Computed values

r2SCAN meta-GGA gives CuAu-ordered InGaSb<sub>2</sub> a mixing energy relative to GaSb and InSb in the F-43m structure of 18.87 meV per atom.